DFT results

r²SCAN+rVV10 run on Nb2PdSe6 (niobium palladium selenide) [C2/m] finished: formation energy = -0.81 eV per atom
r2SCAN meta-GGA run on Ba2HfOsO6 (barium hafnium osmium oxide) [Fm-3m] finished: formation energy = -2.81 eV per atom
r2SCAN meta-GGA run on Sr-Ag-Sn compound Sr2Ag5Sn3 [Ibam] finished: formation energy = -0.32 eV per atom
r2SCAN meta-GGA run on Sc4SiTe4 [I4/m] finished: formation energy = -1.15 eV per atom
r²SCAN+rVV10 run on BiSnNb2S4 (bismuth tin niobium sulfide) [P-3m1] finished: formation energy = -0.95 eV per atom
r2SCAN meta-GGA run on Tc3N (technetium nitride) [P-6m2] finished: formation energy = -0.21 eV per atom
r2SCAN meta-GGA run on Sc3Ta2Pb2B8 (scandium tantalum lead boride) [P-6m2] finished: formation energy = -0.75 eV per atom
r2SCAN meta-GGA run on SiO2 [P-62c] finished: formation energy = -2.98 eV per atom [expt.: SiO2 (α-quartz, P3121): formation enthalpy = -911 kJ/mol (298 K)]
r²SCAN+rVV10 run on ScInS2 [R-3m] finished: formation energy = -1.51 eV per atom
r²SCAN+rVV10 run on GdAg11GaAs3Se16 [Cm] finished: formation energy = -0.26 eV per atom
r2SCAN meta-GGA run on Sc35GeN31 [P4mm] finished: formation energy = -2.02 eV per atom
r²SCAN+rVV10 run on InGa2AlTe4 [P3m1] finished: formation energy = -0.42 eV per atom
r2SCAN meta-GGA run on BaCa4Pt2In [C2/m] finished: formation energy = -0.74 eV per atom
r²SCAN+U run on double perovskite Ba2CoMoO6 finished: formation energy = -2.50 eV per atom
HSE06+D3 run on GeSi17C18 [Cm] finished: formation energy = -0.31 eV per atom
r2SCAN meta-GGA run on NaHf4Sn2B6 (sodium hafnium tin boride) [P-3m1] finished: formation energy = -0.81 eV per atom
r²SCAN+rVV10 run on Bi8PdO8Br12 [C2/m] finished: formation energy = -1.07 eV per atom
optB86b-vdW run on LiNbF6 [R-3] finished: formation energy = -3.22 eV per atom
r²SCAN+U+rVV10 run on CuP2O6 [C2/c] finished: formation energy = -2.05 eV per atom
HSE06 hybrid DFT run on Zn4TeSe2S [I-42m] finished: formation energy = -0.81 eV per atom
r2SCAN meta-GGA run on Mg2GaO2(BO3) [Pbam] finished: formation energy = -2.70 eV per atom
r2SCAN meta-GGA run on Li3Cu(SO4)2·2H2O [P1] finished: formation energy = -1.55 eV per atom
r2SCAN meta-GGA run on NaMg3SbO6 [C2] finished: formation energy = -2.34 eV per atom
r2SCAN meta-GGA run on Mn5FeCr6N12 (manganese iron chromium nitride) [Cmmm] finished: formation energy = -0.67 eV per atom
DFT (PBEsol) run on UPt3 [P63/mmc] finished: formation energy = -0.67 eV per atom
r2SCAN meta-GGA run on α-Ti3O5 finished: formation energy = -3.23 eV per atom [expt.: Ti3O5 (C2/m): formation enthalpy = -2459.4 kJ/mol (298 K)]
r2SCAN meta-GGA run on SrGeTeO6 [P312] finished: formation energy = -1.99 eV per atom
r2SCAN meta-GGA run on K16Mo7O29 [Pm] finished: formation energy = -2.19 eV per atom
r2SCAN meta-GGA run on Hf3Ti3BBi2 [P-62m] finished: formation energy = -0.37 eV per atom
r2SCAN meta-GGA run on Sc15Zr21B4C36 [P4mm] finished: formation energy = -0.81 eV per atom
r²SCAN+D4 run on La4GeTe4 [Cmce] finished: formation energy = -1.69 eV per atom
r2SCAN meta-GGA run on KBaZrSbO6 [P4/nmm] finished: formation energy = -2.73 eV per atom